cubic CdTe (cadmium(II) telluride) in F-43m, intrinsic stacking fault on (111), free-electron density of 10×10²⁰ /cm³ | LDA on r2SCAN geometries (remark: not checked against measurements) | fault energy per unit area 26.0 mJ/m²
tetragonal TiAl (titanium monoaluminide) in P4/mmm, superlattice intrinsic stacking fault on (111), fault vector 1/6[11-2], 2% in-plane biaxial tensile strain | LDA on r2SCAN geometries (remark: the same calculation in r2SCAN missed its lab check) | fault energy per unit area 136 mJ/m²
NbC in Fm-3m, coherent twin boundary through the anions on (111) | PBEsol on r2SCAN geometries (remark: not checked against measurements) | fault energy per unit area 710 mJ/m²
Si in Fd-3m, twin lamella three spacings thick on (111), both faces together | r2SCAN (remark: not checked against measurements) | fault energy per unit area 38.6 mJ/m² | unrelaxed fault energy 43.0 mJ/m²